{"formula": "Hg3MgSe2Te2", "sg": "R3m", "xc": "PBEsol", "lowest optical phonon at the zone centre (negative if imaginary) [cm⁻¹]": 16.84}